First-principles data

AuCs₄IBr₂ (space group P2/m, monoclinic) by r2SCAN+rVV10 -> hole effective mass along the b axis 2.6 m₀, effective hole mass 8° away from the [101̄] direction 9.8 m₀, effective hole mass 8° away from the [101] direction 27 m₀
GaZnRh₄Fe₂ (space group P4/mmm, tetragonal) by DFT-r2SCAN -> CIELAB lightness L* 81, a* value 0.00, colour coordinate b* -2, CIE 1976 a,b chroma 2
C₆H₅Cl₂N (space group P2₁/c, monoclinic) by r2SCAN+rVV10 -> hole effective mass along the b axis 10 m₀, hole effective mass at 4° from the c axis 18 m₀
AlGaAgMg₂ (space group P2₁/m, monoclinic) by DFT-r2SCAN -> CIELAB lightness L* 88, a* value -2, colour coordinate b* -3, CIE 1976 a,b chroma 4
Sn₂Pt₂VY (space group Pmn2₁, orthorhombic) by DFT-r2SCAN -> electron effective mass for density of states calculations 2.7 m₀, effective conduction band density of states (300 K) 1.1e+20 cm^-3, CB1–CB2 separation 0.00 eV, effective mass of a hole (m*h) 1.4 m₀, effective hole mass for density of states calculations 2.1 m₀, valence-band effective DOS at 300 K 7.5e+19 cm^-3
AlPd₃Ca₃ (space group Cmcm, orthorhombic) by DFT-r2SCAN -> mean atomic volume 22.3 Å³/atom
Ga₅RhSc₃ (space group Amm2, orthorhombic) by DFT-r2SCAN -> imaginary dielectric function ε2 (interband only) at 3 eV 16, imaginary dielectric function ε2 (interband only) at 5 eV 9.3
NaFeCl3 (space group P21/m) by r2SCAN+U+rVV10 -> total magnetic moment per atom 0.00 Bohr magnetons per atom
Zn₃PtPd₄ (space group Pmmm, orthorhombic) by DFT-r2SCAN -> ⟨q_Bader⟩(Pd) -0.29 e, ⟨q_Bader⟩(Pt) -0.45 e, ⟨q_Bader⟩(Zn) 0.54 e
Au2Zn2Sb (space group I4/mmm) by DFT-r2SCAN -> zz component of the Zn electric-field-gradient tensor in its principal axis system 0.48 ×10²¹ V/m², asymmetry parameter of the electric field gradient at Zn 0.00, magnitude of the Zn quadrupole coupling constant 1.43 MHz, frequency of the uppermost Zn NQR line 0.428 MHz, zz component of the Sb electric-field-gradient tensor in its principal axis system -5.18 ×10²¹ V/m², asymmetry parameter of the electric field gradient at Sb 0.00
Cs2PO4 (space group P21/m) by r2SCAN+rVV10 shifted to the HSE06 gap -> nb(589 nm) 1.54, refractive index at 589 nm in a direction 23° from the a axis 1.55, index of refraction at 589 nm for light polarized 43° from the c-axis 1.71
Ni₆Sr₃Sb₄As₂ (space group Immm, orthorhombic) by DFT-r2SCAN -> mean atomic volume 20.0 Å³/atom
PuAc₂O₆ (space group Pnnm, orthorhombic) by DFT-r2SCAN -> magnitude of the Pu spin magnetic moment with spin-orbit coupling 1.79 Bohr magnetons, net spin moment with SOC 1.87 μB per formula unit
Li₂CrP₂O₈ (space group Cc, monoclinic) by r2SCAN+U -> valence-band effective DOS at 300 K 2.2e+20 cm^-3, separation of the two highest valence bands in the VBM spin channel 0.00 eV, ΔE to VB top of opposite spin 0.61 eV
RhNiY₄ (space group C2/c, monoclinic) by DFT-r2SCAN -> unscreened Drude plasma energy 2.43 eV, minimum unscreened ħω_p over polarizations 1.70 eV, first (lowest) plasmon energy 11.91 eV, localized surface plasmon resonance quality factor −ε1/ε2 at 633 nm 0.03, solar-weighted absorptance of an optically thick sample 44 %, luminous transmittance T_lum for a 10 nm thin film 32 %
TiNiIr (space group P63/mmc) by DFT-r2SCAN -> magnitude of the Ni quadrupole coupling constant 11.7 MHz, frequency of the uppermost Ni NQR line 5.85 MHz
C₅H₄NI (space group Fdd2, orthorhombic) by r2SCAN+rVV10 -> formation energy per atom 0.08 eV atom⁻¹
Sc6RhAg5 (space group Cmmm) by DFT-r2SCAN -> mean Sc Bader volume 11.8 Å3, mean Rh Bader volume 28.4 Å3, mean Ag Bader volume 26.6 Å3
C₇H₇Cl₂CuNO (space group P1̄, triclinic) by r2SCAN+rVV10 -> zz component of the N electric-field-gradient tensor in its principal axis system -5.63 ×10²¹ V/m², asymmetry parameter of the electric field gradient at N 0.11, magnitude of the N quadrupole coupling constant 2.78 MHz, frequency of the uppermost N NQR line 2.16 MHz, zz component of the Cu electric-field-gradient tensor in its principal axis system -10.5 ×10²¹ V/m², asymmetry parameter of the electric field gradient at Cu 0.27
Mo₂Hf₂C₃ (space group C2/m, monoclinic) by DFT-r2SCAN -> zz component of the Hf electric-field-gradient tensor in its principal axis system 12.3 ×10²¹ V/m², asymmetry parameter of the electric field gradient at Hf 0.02, magnitude of the Hf quadrupole coupling constant 1005 MHz, frequency of the uppermost Hf NQR line 215 MHz, zz component of the Mo electric-field-gradient tensor in its principal axis system -10.9 ×10²¹ V/m², asymmetry parameter of the electric field gradient at Mo 0.15
PbSeCl (space group C2/m, monoclinic) by r2SCAN+rVV10 -> mean Pb Bader volume 25.8 Å3, mean Se Bader volume 29.4 Å3, mean Cl Bader volume 31.8 Å3
Pb₂Tl₃SbS₆ (space group C2/m, monoclinic), 121Sb Mössbauer effect by r2SCAN+rVV10 -> isomer shift (IS) at the Sb site relative to InSb 1.84 mm/s, electric quadrupole interaction parameter eQV_zz for antimony -2.55 mm/s, zz component of the Sb electric-field-gradient tensor in its principal axis system 5.83 ×10²¹ V/m², asymmetry parameter of the electric field gradient at Sb 0.19
CsLiCl2 (space group P4/nmm) by r2SCAN+rVV10 -> electron effective mass for density of states calculations 0.44 m₀, effective conduction band density of states (300 K) 7.3e+18 cm^-3, CB1–CB2 separation 0.06 eV, effective mass of a hole (m*h) 1.2 m₀, effective hole mass for density of states calculations 5.8 m₀, valence-band effective DOS at 300 K 3.5e+20 cm^-3
SrTeS₂ (space group C2/c, monoclinic) by r2SCAN+rVV10 (remark: elastically unstable) -> single-crystal elastic constant C44 4.6 GPa, single-crystal elastic constant C55 14.3 GPa, single-crystal elastic constant C66 21.8 GPa, single-crystal elastic constant C15 12.3 GPa, single-crystal elastic constant C25 3.6 GPa, single-crystal elastic constant C35 9.9 GPa